DFT results

r2SCAN gives TiFe$_{6}$Ge$_{6}$(0001) [P6/mmm] (half a plane of Ge termination above Ge) a tensile surface stress averaged over directions of 2.5 N/m.